Compound  Symmetry  Case  Theory  Remark  Electron work function [eV]  measured
cadmium oxide (CdO)  -  slab model of the (110) surface, approx. thickness 14 Å, Cu instead of the outermost Cd  DFT-LDA  -  5.96  -
monoclinic hafnium tantalum selenide (HfTaSe$_{4}$)  #10  free-standing 2D crystal, 1-layer-thick film  PBE+D3(BJ)  -  4.77  -
monoclinic In-Al compound In$_{6}$Al  #12  (110) surface, film thickness 9.6 Å  DFT (PBE)  -  3.92  -
CsCl-type SiCo  #221  (110) surface, film thickness 5.9 Å  DFT (PBEsol)  -  5.03  SiCo (P213): work function = 4.87 eV (polycrystal)
orthorhombic platinum nickel silicide (PtNiSi$_{2}$)  #31  (100) surface, film thickness 5.3 Å  DFT (PBEsol)  -  4.64  -
ordered PtSe$_{1.75}$Te$_{0.25}$  -  bismuth on the selenium site (Bi$_\text{Se}$) (site 4 of 7) in a sheet, substitution level 1/14  DFT (PBEsol)  doubtful  4.98  -
NbSSe  -  sheet  DFT (PBE)  doubtful  5.35  -
TaW2Ge2Si4  Cm  (010) surface, 6.9 Å film  DFT (PBEsol)  -  4.35  -
CsCl-type LiAg  Pm-3m  (110) surface, 13.5 Å film  revPBE  -  3.37  -
orthorhombic Ni-Cu-Al compound Ni$_{2}$CuAl  #25  (110) surface, film thickness 6.2 Å  DFT (PBE)  -  4.79  -
L10 MgIn  -  (110) surface, film thickness 4.6 Å  DFT (PBEsol)  -  3.83  -
monoclinic niobium tungsten sulfide (NbWS$_{4}$)  #8  free-standing 2D crystal, thickness of 2 layers  DFT (PBEsol)  -  5.96  -
HfSeTe  -  iodine on the tellurium site (I$_\text{Te}$) in a sheet, doped with 8.33% iodine  DFT (PBE)  doubtful  4.52  -
half-Heusler ScAuSn  #216  (110) surface, film thickness 9.1 Å  DFT (PBEsol)  -  4.15  -
orthorhombic hafnium tantalum carbide (HfTa$_{2}$C$_{3}$)  #71  (001) surface, film thickness 4.8 Å  DFT (PBE)  -  4.28  -
HfSnSe2Te2  -  sheet  PW91  -  5.54  -